First-principles data

| crystal | system | theory | remark | net Ir growth per cycle (100 °C) [atoms/nm²] | net Ir growth per cycle (200 °C) [atoms/nm²] |
|---|---|---|---|---|---|
| three-step thermal Ir ALD on Ir(111) (cyclopentadienyliridium dicarbonyl, then O₂, then CH₃OH) | doses: 10 Pa for 2 s then 100 Pa for 10 s then 100 Pa for 10 s, with 5 s purges | a mean-field microkinetic model on r2SCAN+rVV10//rev-vdW-DF2 (worse than guessing on published processes) | this model missed its lab check; the precursor already loosens a ligand as it lands; the model has no sink for the precursor's carbon, so any that stays limits growth; no growth of Ir, with solid C favoured; that may be false, as this functional puts deposition too far uphill | 0.00 | 0.00 |